First-principles data

crystal & symmetry & case & method & remark & substitution energy [eV] \\
\hline
Al$_2$InScO$_6$ & No. 164 & Ge$_{\mathrm{Al}}$, 1 in every 6 substituted & DFT (PBEsol) & doubtful & 5.16 \\
TiTaNb2N4 & P3m1 & Sb substituting for Ta, 1 in 4 & r2SCAN+SOC & doubtful: it includes the strain energy of another functional's geometry & 6.72 \\
ordered Sn$_{0.5}$Ge$_{0.5}$ & No. 156 & Pb$_{\mathrm{Sn}}$, 1 in every 18 substituted & DFT (PBE) & - & 0.50 \\
BiSbSeTe2 & Cm & I substituting for Se (3-fold site), 1 in 6 & MACE-MPA-0+D3(BJ) (machine-learned potential) & - & -0.33 \\
MoTaS$_3$Te & No. 156 & vanadium on the Ta site, 1 in every 4 substituted & PBE+D3(BJ) & - & 0.66 \\
Al$_6$WTi & No. 123 & Fe$_{\mathrm{W}}$, 1 in every 4 substituted & MACE-MPA-0 (machine-learned potential) & - & 0.11 \\
BaNa$_2$Si$_4$ & No. 46 & Ca$_{\mathrm{Na}}$ (13-fold site), 1 in every 8 substituted & SevenNet-0+D3(BJ) (machine-learned potential) & - & -0.94 \\
MoNa$_2$O$_4$ & No. 141 & vanadium on the Mo site, 1 in every 4 substituted & DFT (PBE) & - & 1.45 \\
TiO2 & Fd-3m & Ga substituting for Ti, 1 in 8 & DFT (PBE) & - & 6.21 \\
ordered Zr$_{0.25}$Ti$_{0.75}$Si & No. 36 & As$_{\mathrm{Si}}$ (site 3 of 3), 1 in every 16 substituted & DFT (PBE) & - & 0.40 \\
zinc-blende GaN & F-43m & Sn substituting for Ga, 1 in 16 & DFT (PBEsol) & - & 2.73 \\
Si$_2$GeN$_4$ & No. 11 & C$_{\mathrm{N}}$ (site 2 of 4), 1 in every 16 substituted & SevenNet-0 (machine-learned potential) & - & 3.25 \\
stishovite (SiO$_2$) & - & B$_{\mathrm{Si}}$, 1 in every 8 substituted & DFT-LDA & doubtful: it includes the strain energy of another functional's geometry & 5.22 \\
ordered PtS$_{0.75}$Se$_{1.25}$ & No. 156 & I$_{\mathrm{S}}$ (site 1 of 3), 1 in every 9 substituted & vdW-DF-C09 & doubtful: it includes the strain energy of another functional's geometry & 0.72 \\
TiHfN & No. 65 & Nb$_{\mathrm{Hf}}$, 1 in every 8 substituted & DFT (r2SCAN) & doubtful: it includes the strain energy of another functional's geometry & 0.58 \\
ZnS & No. 160 & Ga$_{\mathrm{Zn}}$ (site 3 of 4), 1 in every 16 substituted & DFT (PBEsol) & - & 1.58 \\
SnZnO$_3$ & No. 161 & In$_{\mathrm{Sn}}$, 1 in every 8 substituted & PET-OMat-S (machine-learned potential) & - & 1.35 \\
chalcopyrite GaCuSe$_2$ & - & Pb$_{\mathrm{Ga}}$, 1 in every 8 substituted & DFT (PBE) & doubtful: it includes the strain energy of another functional's geometry & 1.31 \\
MoSeTe & P63mc & Sb substituting for Se, under +1% of biaxial strain in the (0001) plane, 1 in 8 & DFT (r2SCAN) & doubtful: it includes the strain energy of another functional's geometry & 2.12 \\
AlGa$_3$In$_2$N$_6$ & No. 156 & Zn$_{\mathrm{In}}$ (site 2 of 2), 1 in every 8 substituted & r2SCAN+rVV10 & doubtful: it includes the strain energy of another functional's geometry & 0.72 \\
ZnAl6 & R-3m & Fe substituting for Al (site 1 of 3), 1 in 24 & DFT (PBE) & - & -0.15 \\
3C-SiC & - & In$_{\mathrm{Si}}$, 1 in every 27 substituted & MS2 & doubtful: it includes the strain energy of another functional's geometry & 4.53 \\
InCuF$_4$ & No. 12 & Sn$_{\mathrm{In}}$, 1 in every 5 substituted & MACE-MPA-0 (machine-learned potential) & - & 0.06 \\
MnP-type PdSi & - & Au$_{\mathrm{Pd}}$, 1 in every 16 substituted & PET-OMat-S (machine-learned potential) & - & 1.40 \\